DFT results

| Compound | Space group | Case | Theory | Distance from the Cr atom to its nearest neighbour, O (charge +3) [Å] | Distance from the Cr atom to its nearest neighbour, O (charge +2) [Å] | Distance from the Cr atom to its nearest neighbour, O (charge +1) [Å] | Distance from the Cr atom to its nearest neighbour, Be (charge -3) [Å] | Distance from the Cr atom to its nearest neighbour, Be (charge -4) [Å] |
|---|---|---|---|---|---|---|---|---|
| wurtzite beryllium monoxide | P63mc, hexagonal | Cr_{i} | HSE | 1.88 | 1.91 | 1.97 | 1.79 | 2.01 |